| formula | symmetry | case | method | result | lab value |
|---|---|---|---|---|---|
| xenon (Xe) | Fm-3m | - | HSE06+D3 | calculated density 3.032 g cm⁻³; ⟨dNN⟩ 4.667 Å; length of lattice vector a 6.601 Å; average nearest-neighbor distance at the 12-coordinate Xe site 4.667 Å | a = 6.24 Å (fcc); Xe (fcc, Fm-3m): density = 3.78 g/cm³ |
| Hf2Ti2IrCu | P4/mmm | - | r²SCAN | calculated density 11.60 g cm⁻³; ⟨dNN⟩ 2.757 Å; length of lattice vector a 3.092 Å; c 10.61 Å; average nearest-neighbor distance at the 12-coordinate Hf site 2.946 Å | - |
| InNi4Ga3 | R-3m | - | r²SCAN | calculated density 9.023 g cm⁻³; ⟨dNN⟩ 2.466 Å; length of lattice vector a 4.114 Å; c 21.05 Å; average nearest-neighbor distance at the 14-coordinate In site 2.791 Å | - |
| Si2GeC3 | Cm | Cm ordering, 36% unlike pairs | r²SCAN | calculated density 4.206 g cm⁻³; ⟨dNN⟩ 1.895 Å; length of lattice vector a 31.18 Å; cell length b 3.129 Å; c 5.417 Å; lattice parameter β (conventional cell) 100.0 ° | - |
| PdCu | Pmmn | - | r²SCAN | calculated density 10.59 g cm⁻³; ⟨dNN⟩ 2.549 Å; length of lattice vector a 2.708 Å; cell length b 3.706 Å; c 5.310 Å; average nearest-neighbor distance at the 12-coordinate Cu site 2.644 Å | - |
| Cu2ZnO4 | I41/a | - | r²SCAN | calculated density 6.270 g cm⁻³; ⟨dNN⟩ 1.872 Å; length of lattice vector a 5.348 Å; c 9.500 Å; average nearest-neighbor distance at the 4-coordinate Cu site 1.835 Å | - |
| FeNi2S4 | C2/m | - | GGA-PBEsol | calculated density 5.385 g cm⁻³; ⟨dNN⟩ 2.228 Å; length of lattice vector a 10.99 Å; cell length b 3.357 Å; c 5.691 Å; lattice parameter β (conventional cell) 117.7 ° | FeNi2S4 (violarite, Fd-3m): density = 4.8 g/cm³ |
| Ta6WSi | Pm-3 | - | r²SCAN | calculated density 15.67 g cm⁻³; ⟨dNN⟩ 2.638 Å; length of lattice vector a 5.162 Å; average nearest-neighbor distance at the 14-coordinate Ta site 2.999 Å | - |
| Ti2Ni | I4/mcm | - | r²SCAN | calculated density 5.817 g cm⁻³; ⟨dNN⟩ 2.526 Å; length of lattice vector a 5.998 Å; c 4.902 Å; average nearest-neighbor distance at the 10-coordinate Ni site 2.541 Å | - |
| ordered MoSe1.5Te0.5 | P-1 | P-1 ordering, 41% unlike pairs | r2SCAN+D3(BJ) | calculated density 6.883 g cm⁻³; ⟨dNN⟩ 2.561 Å; length of lattice vector a 6.627 Å; cell length b 6.936 Å; c 7.406 Å | - |
| Pt5Cu | Cmmm | - | r²SCAN | calculated density 19.50 g cm⁻³; ⟨dNN⟩ 2.717 Å; length of lattice vector a 3.886 Å; cell length b 11.71 Å; c 3.891 Å; average nearest-neighbor distance at the 12-coordinate Cu site 2.733 Å | - |
| BaLa4Y4 | I4/mmm | - | GGA-PBEsol | calculated density 5.679 g cm⁻³; length of lattice vector a 10.88 Å; c 5.176 Å; average nearest-neighbor distance at the 12-coordinate La site 3.618 Å | - |